First-principles data

| Formula | Case | Method | Remark | Quadrupole coupling C_Q of ¹⁷O [MHz] | Field-gradient asymmetry η |
|---|---|---|---|---|---|
| amorphous InGaZnO4 | O atom (bonded to 1 In, 2 Ga and 1 Zn; 2.85 Å from the defect) at interstitial H (charge -1; as H on metal; nearest metals Zn at 1.6 Å, Zn at 1.7 Å, Ga at 2.5 Å, Ga at 2.8 Å and In at 3.5 Å) | r²SCAN | such values missed their lab check; a learned potential made the glass; usually not the lowest form at this charge; includes a lasting rearrangement of the glass | -3.04 | 0.57 |